Simulation summary

## monoclinic AuLaPdSn$_{2}$ (space group P2$_{1}$/m)
DFT-r2SCAN results
width of hyperbolic range: 0.00 eV
mean interband ε2 from 800 to 2500 nm: 30

## LaPt2Cu (space group R-3m)
DFT-r2SCAN results
width of hyperbolic range: 0.00 eV
mean interband ε2 from 800 to 2500 nm: 38

## SrPt2Sn2 (space group C2/m)
DFT-r2SCAN results
width of hyperbolic range: 0.00 eV
mean interband ε2 from 800 to 2500 nm: 28

## tetragonal Au$_{4}$Sc$_{5}$Zr (space group P4/mmm)
DFT-r2SCAN results
width of hyperbolic range: 0.00 eV
mean interband ε2 from 800 to 2500 nm: 32

## tetragonal Co$_{9}$GaV$_{2}$ (space group P4/mmm)
DFT-r2SCAN results
width of hyperbolic range: 0.00 eV
mean interband ε2 from 800 to 2500 nm: 57

## orthorhombic HfIn$_{6}$Mg$_{5}$ (space group Immm)
DFT-r2SCAN results
width of hyperbolic range: 0.00 eV
mean interband ε2 from 800 to 2500 nm: 59

## tetragonal BiGa$_{2}$Mg (space group P4/mmm)
DFT-r2SCAN results
width of hyperbolic range: 0.00 eV
mean interband ε2 from 800 to 2500 nm: 53

## Sc3AgAu2 (space group P-3m1)
DFT-r2SCAN results
width of hyperbolic range: 0.00 eV
mean interband ε2 from 800 to 2500 nm: 19

## tetragonal Hf$_{2}$NiZr (space group P4/mmm)
DFT-r2SCAN results
width of hyperbolic range: 0.00 eV
mean interband ε2 from 800 to 2500 nm: 55

## tetragonal AgAs$_{4}$Sn$_{5}$ (space group I4/mmm)
DFT-r2SCAN results
width of hyperbolic range: 0.00 eV
mean interband ε2 from 800 to 2500 nm: 52

## Sr2ZnIn4Ga3 (space group P-4m2)
DFT-r2SCAN results
width of hyperbolic range: 0.07 eV
mean interband ε2 from 800 to 2500 nm: 24

## hexagonal CaY$_{3}$ (space group P$\bar{6}$m2)
DFT-r2SCAN results
width of hyperbolic range: 0.00 eV
mean interband ε2 from 800 to 2500 nm: 29

## monoclinic Au$_{8}$Ga$_{2}$Sc (space group C2/m)
DFT-r2SCAN results
width of hyperbolic range: 0.00 eV
mean interband ε2 from 800 to 2500 nm: 57

## rhombohedral Ca$_{2}$Ir$_{9}$La (space group R$\bar{3}$m)
DFT-r2SCAN results
width of hyperbolic range: 0.00 eV
mean interband ε2 from 800 to 2500 nm: 64

## rhombohedral CuNi$_{2}$Sr$_{2}$ (space group R$\bar{3}$m)
r2SCAN+rVV10 results
width of hyperbolic range: 0.00 eV
mean interband ε2 from 800 to 2500 nm: 25

## monoclinic Al$_{5}$Pt$_{3}$Si (space group C2/c)
DFT-r2SCAN results
width of hyperbolic range: 0.00 eV
mean interband ε2 from 800 to 2500 nm: 34